Computed values

With r²SCAN+rVV10 on r²SCAN geometries, we obtain for the recoil ejection of F from the surface of initially clean asymmetric-dimer Si(100)-p(2×2) with HF added to a coverage of 3.4 × 10¹⁴ cm⁻² (topmost F, bonded to 1 surface Si atom, initial velocity along the outward normal, 1.18 nm² supercell, T = 0 K) (remark: the same calculation in r2SCAN missed its lab check on differences between elements' cohesive energies) a ΔE for removal of neutral F to infinity (all atoms frozen) of 5.84 eV.